harmonic transition-state theory on RPBE//rev-vdW-DF2 run on HCOOH(ads) → HCOO(ads) + H(ads) on Me-amd-precovered (2.4 nm⁻²) Ru(10-15), 1.69 nm² cell, Me-amd: N,N'-dimethylacetamidinate (remark: any barrier to entering the layer is left out) finished: log10 γ (reaction probability per gas-phase collision with the surface, no blocking by the layer, 300 °C) = -5.9
harmonic transition-state theory on rev-vdW-DF2 run on dissociation of adsorbed CF3CHO into adsorbed CF3CO and H on I-precovered Ir(111) (2.9 I atoms per nm²), 1.03 nm² cell (remark: this method missed its lab check on clean surfaces' barriers; any barrier to entering the layer is left out; only an estimate, as no saddle converged) finished: log10 γ (reaction probability per gas-phase collision with the surface, no blocking by the layer, 300 °C) = 0.0
harmonic transition-state theory on rev-vdW-DF2 run on reaction Rh(MeCp)(chd)* → Rh(chd)* + (MeCp)* on Rh(111) precovered with 10.2 H per nm², 1.57 nm² cell, chd: 1,3-cyclohexadiene (remark: this method missed its lab check on clean surfaces' barriers; the path may rise further; any barrier to entering the layer is left out; only an estimate, as no saddle converged; may be too fast, as any rise to the separated fragments isn't counted) finished: log10 γ (reaction probability per gas-phase collision with the surface, no blocking by the layer, 300 °C) = -0.1